Calculated properties

HSE06 run on Ra2SrF6 (space group P-62m) finished: ΔHf = -3.9 eV per atom
r²SCAN+rVV10 run on TeSeO4 (space group P2_1) finished: ΔHf = -0.9 eV per atom